First-principles data

Si5C3Ge2 (Cm)
functional: DFT (PBEsol)
formation energy: 0.2 eV/atom

BaSeS (Cc), (010) slab, 4.8 Å thick layer
functional: PBE+D3
electron affinity: 3.6 eV

matlockite-type SrFCl, S substitutional on Cl, on 1 of 8 sublattice sites
functional: PBEsol+D3(BJ)
net spin moment of the cell: 1 μB
largest spin moment on one atom: 0.705 μB

PtCuAl4 (P4/mmm)
functional: DFT (r2SCAN)
density of states within about 0.2 eV of the Fermi level: 0.327 states/eV per atom

Y3Au2 (P4/mbm), neutral Au vacancy, 30-atom cell, Au-rich
functional: MACE-MPA-0 (machine-learned potential)
formation energy: 2.4 eV

diamond cubic Si, substitutional Al dopant, on 1 of 54 sublattice sites
functional: DFT (r2SCAN)
remark: doubtful
substitution energy: 1.0 eV

MoSTe (P-3m1), Se substitutional on Te, on 1 of 8 sublattice sites
functional: PET-MAD-S 1.6+D3(BJ) (machine-learned potential)
substitution energy: -0.8 eV

Te (P3121), (0001) surface, 11.9 Å film
functional: PET-OMat-S+D3(BJ) (machine-learned potential)
surface energy: 0.5 J/m2

ZrVS4 (P-6m2), +1% biaxial strain in the (0001) plane
functional: PBE+D3(BJ)
lattice constant a: 3.390 Å
lattice constant c: 11.65 Å

Fe2SeTe (P-6m2), (11-20) slab, 7.8 Å thick layer
functional: DFT (PBEsol)
surface energy: 0.8 J/m2

AgAl (R-3m), (11-20) slab, 5.9 Å thick layer
functional: EAM (force field)
surface energy: 1.1 J/m2

AlB2N3 (Imm2), (100) surface, 5.5 Å film
functional: DFT-LDA
remark: doubtful: it includes the strain energy of another functional's geometry
surface energy: 2.2 J/m2